Calculated properties

We ran HISS on oxygen vacancy in amorphous InGaZnO4 (cooling rate 3 K/ps) (realization no. 1 of the 168-atom cell) (remark: a learned potential made the glass; not checked against measurements; the highest saddle's energy is only estimated) and found that its percolation barrier for migration, referenced to the deepest site, charge +2 is 1.88 eV. We ran HSE06 (relaxed in HSE06) on hydrogen interstitial in a-In2O3 (realization no. 3 of the 180-atom cell) (remark: a learned potential made the glass; the activation energy is too high, to judge by measurements) and found that its percolation barrier for migration, referenced to the deepest site, charge +1 is 1.41 eV. We ran HISS on an O vacancy in amorphous In-Ga-Zn oxide (In:Ga:Zn = 4:2:3) (168-atom sample no. 1) (remark: a learned potential made the glass; not checked against measurements) and found that its percolation barrier for migration, referenced to the deepest site, charge +2 is 2.00 eV. We ran r2SCAN on oxygen vacancy in amorphous indium–gallium–zinc oxide (In:Ga:Zn atomic ratio 2:3:1) (realization no. 1 of the 174-atom cell) (remark: a learned potential made the glass; not checked against measurements) and found that its percolation barrier for migration, referenced to the deepest site, charge +2 is 1.75 eV. We ran HSE06 (relaxed in HSE06) on interstitial H in amorphous In-Ga-Zn oxide (In:Ga:Zn = 10:1:1) (177-atom sample no. 3) (remark: a learned potential made the glass; the activation energy is too high, to judge by measurements) and found that its percolation barrier for migration, referenced to the deepest site, charge +1 is 1.29 eV. We ran HISS on oxygen vacancy in amorphous indium–gallium–zinc oxide (In:Ga:Zn atomic ratio 2:1:1) (mean of the samples) (remark: a learned potential made the glass; not checked against measurements) and found that its percolation barrier for migration, referenced to the deepest site, charge +2 is 1.45 eV. We ran HSE06 (relaxed in HSE06) on interstitial H in amorphous In-Zn-O with an In/Zn atomic ratio of 5/1 (realization no. 6 of the 174-atom cell) (remark: a learned potential made the glass; the activation energy is too high, to judge by measurements) and found that its percolation barrier for migration, referenced to the deepest site, charge +1 is 1.31 eV. When hydrogen interstitial (H_i) in a-In-Ga-Zn-O with In:Ga:Zn = 1:3:2 (realization no. 1 of the 168-atom cell) is calculated with DD-PBE0 (remark: a learned potential made the glass; the activation energy is too high, to judge by measurements), the percolation barrier for migration, referenced to the deepest site, charge +1 is 1.43 eV. We ran HSE06 on oxygen vacancy in amorphous gallium–zinc oxide (Ga:Zn atomic ratio 1:2) (realization no. 5 of the 156-atom cell) (remark: a learned potential made the glass; not checked against measurements) and found that its percolation barrier for migration, referenced to the deepest site, charge +2 is 1.60 eV. When oxygen vacancy in amorphous gallium–zinc oxide (Ga:Zn atomic ratio 1:5) (realization no. 6 of the 150-atom cell) is calculated with HSE06 (relaxed in HSE06) (remark: a learned potential made the glass; not checked against measurements; corrected for the glass's own relaxation), the percolation barrier for migration, referenced to the deepest site, charge +2 is 1.30 eV. When oxygen vacancy in amorphous indium–gallium–zinc oxide (In:Ga:Zn atomic ratio 3:1:2) (realization no. 3 of the 168-atom cell) is calculated with HSE06 (relaxed in HSE06) (remark: a learned potential made the glass; not checked against measurements; corrected for the glass's own relaxation), the percolation barrier for migration, referenced to the deepest site, charge +2 is 1.53 eV. When interstitial H in amorphous In-Ga-Zn oxide (In:Ga:Zn = 2:1:2) (161-atom sample no. 3) is calculated with HISS (remark: a learned potential made the glass; the activation energy is too high, to judge by measurements), the percolation barrier for migration, referenced to the deepest site, charge +1 is 1.13 eV. We ran HSE06 on an O vacancy in amorphous In-Ga-Zn oxide (In:Ga:Zn = 1:2:1) (mean over samples) (remark: a learned potential made the glass; not checked against measurements) and found that its percolation barrier for migration, referenced to the deepest site, charge +2 is 1.56 eV. When oxygen vacancy in amorphous indium–gallium–zinc oxide (In:Ga:Zn atomic ratio 2:1:3) (realization no. 6 of the 162-atom cell) is calculated with HSE06 (relaxed in HSE06) (remark: a learned potential made the glass; not checked against measurements), the percolation barrier for migration, referenced to the deepest site, charge +2 is 1.30 eV. We ran r2SCAN on interstitial H in amorphous In-Zn oxide (In:Zn = 1:2) (156-atom sample no. 4) (remark: a learned potential made the glass; the activation energy is too high, to judge by measurements) and found that its percolation barrier for migration, referenced to the deepest site, charge +1 is 1.15 eV. We ran DD-PBE0 on oxygen vacancy in amorphous gallium–zinc oxide (Ga:Zn atomic ratio 5:1) (realization no. 2 of the 174-atom cell) (remark: a learned potential made the glass; not checked against measurements) and found that its percolation barrier for migration, referenced to the deepest site, charge +2 is 1.84 eV. We ran HSE06 on hydrogen interstitial (H_i) in a-In-Ga-Zn-O with In:Ga:Zn = 3:2:1 (realization no. 4 of the 174-atom cell) (remark: a learned potential made the glass; the activation energy is too high, to judge by measurements) and found that its percolation barrier for migration, referenced to the deepest site, charge +1 is 1.30 eV. We ran HSE06 (relaxed in HSE06) on oxygen vacancy in amorphous indium–zinc oxide (In:Zn atomic ratio 1:1) (realization no. 6 of the 162-atom cell) (remark: a learned potential made the glass; not checked against measurements) and found that its percolation barrier for migration, referenced to the deepest site, charge +2 is 1.25 eV. We ran HISS on oxygen vacancy in amorphous indium–gallium–zinc oxide (In:Ga:Zn atomic ratio 4:1:1) (realization no. 5 of the 174-atom cell) (remark: a learned potential made the glass; not checked against measurements; a lower path may be missing) and found that its percolation barrier for migration, referenced to the deepest site, charge +2 is 1.70 eV. When interstitial H in amorphous In-Ga oxide (In:Ga = 2:1) (180-atom sample no. 2) is calculated with HSE06 (relaxed in HSE06) (remark: a learned potential made the glass; the activation energy is too high, to judge by measurements), the percolation barrier for migration, referenced to the deepest site, charge +1 is 1.22 eV. We ran HISS on hydrogen interstitial in a-Ga2O3 (mean of the samples) (remark: a learned potential made the glass; the activation energy is too high, to judge by measurements) and found that its percolation barrier for migration, referenced to the deepest site, charge +1 is 1.53 eV. We ran HSE06 (relaxed in HSE06) on oxygen vacancy in amorphous indium–zinc oxide (In:Zn atomic ratio 1:5) (mean of the samples) (remark: a learned potential made the glass; not checked against measurements) and found that its percolation barrier for migration, referenced to the deepest site, charge +2 is 1.34 eV. We ran r2SCAN on oxygen vacancy in amorphous indium–gallium–zinc oxide (In:Ga:Zn atomic ratio 1:4:1) (realization no. 8 of the 174-atom cell) (remark: a learned potential made the glass; not checked against measurements) and found that its percolation barrier for migration, referenced to the deepest site, charge +2 is 1.21 eV. When oxygen vacancy in amorphous indium–gallium–zinc oxide (In:Ga:Zn atomic ratio 3:1:1) (realization no. 8 of the 168-atom cell) is calculated with HSE06 (remark: a learned potential made the glass; not checked against measurements), the percolation barrier for migration, referenced to the deepest site, charge +2 is 1.53 eV. When hydrogen interstitial (H_i) in a-In-Ga-Zn-O with In:Ga:Zn = 5:1:3 (realization no. 4 of the 168-atom cell) is calculated with HSE06 (remark: a learned potential made the glass; the activation energy is too high, to judge by measurements), the percolation barrier for migration, referenced to the deepest site, charge +1 is 1.45 eV. We ran HSE06 on an O vacancy in amorphous In-Ga-Zn oxide (In:Ga:Zn = 5:1:6) (162-atom sample no. 6) (remark: a learned potential made the glass; not checked against measurements) and found that its percolation barrier for migration, referenced to the deepest site, charge +2 is 1.00 eV. We ran DD-PBE0 on interstitial H in amorphous Ga-Zn-O with an Ga/Zn atomic ratio of 1/1 (realization no. 4 of the 162-atom cell) (remark: a learned potential made the glass; the activation energy is too high, to judge by measurements) and found that its percolation barrier for migration, referenced to the deepest site, charge +1 is 1.36 eV. We ran HISS on interstitial H in amorphous In-Ga-O with an In/Ga atomic ratio of 3/1 (realization no. 7 of the 180-atom cell) (remark: a learned potential made the glass; the activation energy is too high, to judge by measurements; the highest saddle's energy is only estimated) and found that its percolation barrier for migration, referenced to the deepest site, charge +1 is 1.28 eV. When interstitial H in amorphous Ga-Zn oxide (Ga:Zn = 2:1) (168-atom sample no. 2) is calculated with DD-PBE0 (remark: a learned potential made the glass; the activation energy is too high, to judge by measurements), the percolation barrier for migration, referenced to the deepest site, charge +1 is 1.20 eV. When oxygen vacancy in amorphous indium–gallium oxide (In:Ga atomic ratio 1:5) (realization no. 5 of the 180-atom cell) is calculated with HISS (remark: a learned potential made the glass; not checked against measurements), the percolation barrier for migration, referenced to the deepest site, charge +2 is 1.76 eV. When interstitial H in amorphous In-Zn-O with an In/Zn atomic ratio of 2/1 (realization no. 6 of the 168-atom cell) is calculated with HSE06 (remark: a learned potential made the glass; the activation energy is too high, to judge by measurements), the percolation barrier for migration, referenced to the deepest site, charge +1 is 1.11 eV.